Simulation summary

compound; theory; remark; result
an adatom of H on free-standing monolayer 2H-MoTe2; HSE; "the same atoms are lower as another defect; such sites, shapes and spins missed their lab check"; "height of the H atom above the outermost atomic plane (q = 0) 0.03 Å; Bader (QTAIM) charge of the H atom, q = 0 -0.22 e; shortest H–Mo bond length, charge state -1 1.68 Å; height of the H atom above the outermost atomic plane (q = -1) 0.04 Å; Bader (QTAIM) charge of the H atom, q = -1 -0.22 e"
H adsorbed on free-standing single-layer GaTe; HSE; "the same atoms are lower as another defect; such sites, shapes and spins missed their lab check"; "height of the H atom above the outermost atomic plane (q = 0) 1.16 Å; Bader (QTAIM) charge of the H atom, q = 0 -0.21 e; net spin polarization N_↑ − N_↓ in the -1 charge state 0.0 Bohr magnetons; shortest H–Te bond length, charge state -1 1.80 Å; height of the H atom above the outermost atomic plane (q = -1) 1.05 Å; Bader (QTAIM) charge of the H atom, q = -1 -0.30 e"
H_ad on free-standing ML 2H-WSe2; HSE; "the same atoms are lower as another defect; such sites, shapes and spins missed their lab check"; "height of the H atom above the outermost atomic plane (q = 0) 1.15 Å; Bader (QTAIM) charge of the H atom, q = 0 -0.08 e; net spin polarization N_↑ − N_↓ in the -1 charge state 0.0 Bohr magnetons; shortest H–Se bond length, charge state -1 1.63 Å; height of the H atom above the outermost atomic plane (q = -1) 1.19 Å; Bader (QTAIM) charge of the H atom, q = -1 -0.20 e"